5-layer stack of H-MoTe2 in AbA BcB AbA BcB AbA stacking, atomic planes listed from the bottom, A/B/C for anions and a/b/c for cations by LDA (remark: not checked against measurements) => interplanar spacing across the van der Waals gap between layers 1 and 2 from the bottom 3.331 Å, interplanar spacing across the van der Waals gap between layers 2 and 3 from the bottom 3.343 Å, interplanar spacing across the van der Waals gap between layers 3 and 4 from the bottom 3.343 Å, interplanar spacing across the van der Waals gap between layers 4 and 5 from the bottom 3.331 Å
gas-phase reaction TeMe(SiH3) → TeMe + SiH3 by PBE0-D3(BJ) => r(Te-Si), leaving ligand, reactant geometry 2.484 Å, total Wiberg-Mayer bond order to the leaving ligand 1.05, inverse compliance constant of the breaking bond 171 N/m, q_Bader(LG), reactant (LG = leaving group) 0.42 e, electronic dissociation energy to unrelaxed fragments 288 kJ mol⁻¹
5-layer stack of WSe2 in AbA BcB AbA BcB CbC stacking, atomic planes listed from the bottom, A/B/C for anions and a/b/c for cations by optB86b-vdW (remark: not checked against measurements) => electrostatic potential offset of layer 2 relative to layer 1 (averaged over each layer's atoms, layers labelled from the bottom) -39.2 mV, electrostatic potential offset of layer 3 relative to layer 2 (averaged over each layer's atoms, layers labelled from the bottom) 47.6 mV, electrostatic potential offset of layer 4 relative to layer 3 (averaged over each layer's atoms, layers labelled from the bottom) -48.8 mV, electrostatic potential offset of layer 5 relative to layer 4 (averaged over each layer's atoms, layers labelled from the bottom) -9.8 mV
cyclic CH₂CH₂CH₂CH₂CHCH adsorbed on the Si-terminated (101̄1) surface of hexagonal MoSi₂ by r²SCAN+rVV10//rev-vdW-DF2 (remark: the same calculation in rev-vdW-DF2 missed its lab check on binding energies) => harmonic-oscillator adsorption free energy at 10 Pa, 200 °C -0.24 eV, harmonic-oscillator adsorption free energy at 10 Pa, 300 °C 0.04 eV, harmonic-oscillator adsorption free energy at 10 Pa, 400 °C 0.31 eV
the reaction CH3CN* + O* → CH2CN* + OH* on Mo(110) by rev-vdW-DF2 (remark: not checked against measurements) => reaction energy at infinite separation of the adsorbed species 1.34 eV
Al3V (I4/mmm), Cl on Al's site, the 2b Al site, D022 structure by RPBE (remark: not checked against measurements; it's magnetic in only some functionals) => formation energy above that of the most favorable Cl site, at the Al-rich extreme where the formation energy of a native defect falls to zero 2.16 eV, formation energy above that of the most favorable Cl site, at the V-rich extreme where the formation energy of a native defect falls to zero 0.00 eV, formation energy relative to the most stable Cl site, at the midpoint of the chemical potential range 0.77 eV
clean cobalt (0001) surface, reaction HfCl4 → HfCl3* + Cl* at a full inhibitor layer of ethanol (bound by EtOH → C2H5O* + ½ H2; 5.4 per nm²), less one molecule per cell,, 1.47 nm² supercell by r²SCAN+rVV10 (remark: the inhibitors move aside, over an unknown barrier; the reference layer relaxed to a lower form) => atoms-in-molecules (AIM) charge of the reacting Hf atom at the transition state 2.30 e, atoms-in-molecules (AIM) charge of the reacting Cl atom at the transition state -0.58 e
CaF2 (Fm-3m), interstitial C by r2SCAN (remark: the spin is unsure; a lower state may be missing) => C site-projected magnetic moment inside the PAW augmentation sphere, defect charge +1 0.49 μB, C site-projected magnetic moment inside the PAW augmentation sphere, defect charge 0 0.88 μB, C site-projected magnetic moment inside the PAW augmentation sphere, defect charge -1 0.41 μB, C site-projected magnetic moment inside the PAW augmentation sphere, defect charge -2 0.82 μB, C site-projected magnetic moment inside the PAW augmentation sphere, defect charge -3 0.41 μB
wurtzite GaN (P63mc), Ti migration by the interstitial mechanism, path: the lowest for long-range travel within one plane, charge +3 by r2SCAN (remark: the supercell may bias an open shell's anisotropy; not checked against measurements) => rate of change of the diffusion barrier with equibiaxial tensile strain in the (001) plane -45 meV/%, smallest signed change in migration barrier per unit tensile strain over all orientations, uniaxial stress along [100] -107 meV/%, max. dE_m/dε over orientations (uniaxial stress ∥ [100], tensile ε > 0) 60 meV/%
SiFCH₃* → SiCH₃* + F* on the Si-terminated Mo₃Si(110) surface by r²SCAN+rVV10//rev-vdW-DF2 (remark: not checked against measurements) => reaction energy at infinite separation of the adsorbed species -0.07 eV
gas-phase reaction BMe2Br → BMeBr + Me by a collision-limit estimate on ωB97M(2)//PBE0-D3(BJ) (remark: not checked against measurements) => log₁₀ of the upper-bound high-pressure-limit rate coefficient in s⁻¹ at 200 °C -30.3, log₁₀ of the upper-bound high-pressure-limit rate coefficient in s⁻¹ at 300 °C -21.7, log₁₀ of the upper-bound high-pressure-limit rate coefficient in s⁻¹ at 400 °C -15.7
Si-I, Zn–Cu complex (Zn_Si–Cuᵢ), charge +1, spin 1, about C3v symmetry, nucleus: Zn with 4 Si at 2.27 to 2.56 Å and 1 Cu at 2.34 Å, part of the defect, 2.55 Å from the atom with the most spin by HSE06 (remark: the ground state is unsure; probably depends on the cell's size; rough, as it's sensitive to the k-mesh; the isotropic part lacks core polarization) => isotropic hyperfine coupling constant of ⁶⁷Zn -8.33 MHz, Zn-67 anisotropic HFCC A_dip (A∥ = A_iso + 2A_dip) -3.66 MHz
InGaZnO₄ in the amorphous state, O atom (neighbours Ga at 1.91 Å (which has 5 O), In at 2.10 Å (5 O), In at 2.17 Å (6 O); 2.4 Å from the defect) at an O vacancy holding one H (charge +1; as H on metal; the missing O was bonded to 1 In and 3 Ga; nearest metals Ga at 2.0 Å, Ga at 2.3 Å, Ga at 2.4 Å, In at 2.5 Å and Ga at 3.7 Å) by LAK on r²SCAN geometries (remark: such values missed their lab check; a learned potential made the glass) => C_Q(¹⁷O) 5.93 MHz, η_Q 0.18
unmodified ZrO₂(1̄11) in the monoclinic phase, ordered monolayer of the alcohol C12H26O (R-OH → RO* + H*, R = dodecyl, H* on a surface anion), areal density 4.51 nm⁻², 2-molecule supercell by rev-vdW-DF2 (remark: this kind of calculation missed its lab check; such changes were mostly too negative; protons moved, so the layer isn't quite the equation's product) => coating-induced vacuum level shift without band bending -1.47 eV
gaseous Ru(allyl)Cl(CO)2, name: (allyl)dicarbonylchlororuthenium by ωB97M-V//ωB97X-D3(BJ) => Ru 4d contribution to the hole orbital after ionisation without geometry relaxation 55 %, Cl 3p contribution to the hole orbital after ionisation without geometry relaxation 25 %, C 2p contribution to the hole orbital after ionisation without geometry relaxation 11 %, O 2p contribution to the hole orbital after ionisation without geometry relaxation 6 %, rms radius of the hole orbital for vertical ionization 1.8 Å
CF3CHCHC(CF3)O adsorbed on Al-terminated θ-CuAl2(001) by RPBE//rev-vdW-DF2 (remark: the same calculation in rev-vdW-DF2 missed its lab check) => adsorbate binding energy (negative = attractive) -1.81 eV, formation energy (gas-phase reference states: H₂O, CH₄, HF, H₂) 9.11 eV
monoclinic HfO₂ (P2₁/c), F–Sn complex (F_O–Sn_Hf), defect charge -1, O site with CN = 3, host d(O–Hf) = 2.04–2.14 Å by r2SCAN (remark: such values missed their lab check, which had only other elements; the frozen core may make Hf's shifts 10 to 20% too large) => initial-state Hf 4f core-level shift ΔE_B with respect to the perfect crystal for the atom at 2.8 Å from the defect centre -0.03 eV, initial-state Hf 4f core-level shift ΔE_B with respect to the perfect crystal for the atom at 3.1 Å from the defect centre 0.03 eV, average change in hafnium 4f binding energy from its perfect-crystal value for 2 atoms 3.4 Å from the defect center (initial-state approximation) -0.33 eV
F_O defect in a-In-Ga-Zn-O with a cation ratio of In:Ga:Zn = 4:1:1, O site with d(O–Ga) = 1.82 Å and d(O–In) = 2.11, 2.17 Å in the defect-free cell by HSE06 (relaxed in HSE06) (remark: a learned potential made the glass; not checked against measurements; one site in one model) => trap depth E_c − E_t (+1/-1) -1.45 eV
HfO₂ in the polar orthorhombic Pca2_1 structure with Ce replacing 12.5% of the cations, the dopants filling adjacent (001) cation planes of the polar phase in turn, mechanically free Hf₂₈Ce₄O₆₄ cell, single-domain switching, spacer layers turning polar and polar layers nonpolar by PBEsol (remark: not checked against measurements) => energy difference between the reversed and initial states at fixed dopant positions 0.0 meV per formula unit, half the switched polarization along c 48.6 μC/cm²
one Ta atom on free-standing monolayer 1H-MoS2 with one Mo vacancy by r²SCAN+rVV10 (remark: this method missed its lab check) => depth of the deepest binding site below the free-atom energy (positive if bound) 16.20 eV, ΔE at the most stable site vs. bulk Ta -7.90 eV, energy relative to an adatom on the pristine sheet at its deepest site -13.08 eV
gas-phase electron-impact dissociative ionization e + InCl(OH)₂ → In(OH)₂⁺ + Cl + 2e by r²SCAN-D4//ωB97X-D3(BJ) (remark: not checked against measurements) => 0 K thermochemical limit for the reaction 11.48 eV
EtCpH adsorbed on the Ir(211) surface, EtCpH: 1-ethylcyclopentadiene by r²SCAN+rVV10//rev-vdW-DF2 (remark: the same calculation in rev-vdW-DF2 missed its lab check) => adsorbate binding energy (negative = attractive) -3.96 eV, E_form using CH₄ gas and H₂ gas as references 4.06 eV
pristine (100) face of TiN, ordered monolayer of the thiol C6H6S (R-SH → RS* + ½ H2, R = phenyl), areal density 3.2 nm⁻², 2-molecule supercell by BEEF-vdW on rev-vdW-DF2 geometries (remark: not checked against measurements) => ΔE_rxn per molecule (vs uncoated surface + gas, negative if favourable) -1.21 eV, work function of the bare surface 3.14 eV
(0001)-oriented β-Si₃N₄ covered by OH and NH species at respective areal densities of 6.0 and 6.0 per nm², etch step (*N)2(*NH)SiF + HF(g) + HF(g) → (*N)(*NH)SiF2 + *NH + HF(g) (HF breaking the Si-N back bond (to *N), with a second HF as the proton's relay), 1.50 nm² surface cell by r²SCAN+rVV10 (remark: not checked against measurements; a better way to the gas may need less; the surface is metastable, as it has a lower form) => desorption energy E_des of the volatile product 0.30 eV